Calculations on SrCaAuAl (Amm2, #38) with SevenNet-0 (machine-learned potential) yield an enthalpy of formation of -0.51 eV per atom.
Calculations on RuPt7Al8 (Pm-3m, #221) with r2SCAN meta-GGA yield a crystal density of 12.29 g cm⁻³, an average nearest-neighbour interatomic distance of 2.635 Å, a unit-cell parameter a of 6.103 Å, a mean bond length at the Ru site for 8-fold coordination of 2.627 Å and a mean bond length at the Pt site for 8-fold coordination of 2.645 Å.
With r2SCAN meta-GGA, we obtain for the (110) face of Cu4As (I4/m, #87) (4.1 Å film) an electronic density of states near the Fermi level (within about 0.2 eV) of 0.539 states/eV per atom.
Calculations on the (110) surface of ScZrRuCo (F-43m) (4.5 Å film) with HSE06 hybrid DFT yield a calculated band-gap energy of 0.00 eV.
Calculations on Cs_Ba (site 2 of 2) in Ba3W2O9 (R-3m, #166) (1 in 6) with r2SCAN+rVV10 yield a total spin moment per cell of 1 μB and a largest on-site spin moment of 0.171 μB.
Calculations on Cd_In (4-fold site) in In5S8 (I-4m2, #119) (1 in 10) with DFT (PBEsol) yield a substitution energy E_sub of 1.02 eV.
Calculations on I_Cl in Cs2SnCl4Br2 (I4/mmm, #139) (1 in 16) with optB88-vdW yield a calculated ε(lowest unoccupied) − ε(highest occupied) of 1.766 eV.
Calculations on the (11-20) face of CuZnTe2 (P3m1, #156) (8.3 Å film) with HSE06 hybrid DFT yield a calculated band-gap energy of 0.00 eV.
With PET-OMAD-S (machine-learned potential), we obtain for LaAl (Cmcm, #63) a volume of 25.4 Å³ per atom.
Calculations on the (100) face of Ba2HgSb2 (Cmc21, #36) (4.9 Å film) with DFT (PBEsol) yield a surface energy γ of 0.56 J m-2.
With HISS, we obtain for V_Al^{0} (site 2 of 4) in GaAl2N2P (P1, #1) (24-atom cell) (remark: doubtful) a total spin moment per cell of 0.000 μB and a largest on-site spin moment of 0.354 μB.
Calculations on Ru3Rh2CoAl6 (Immm, #71) with HSE06 hybrid DFT yield an electronic density of states near the Fermi level (within about 0.4 eV) of 0.229 states/eV per atom.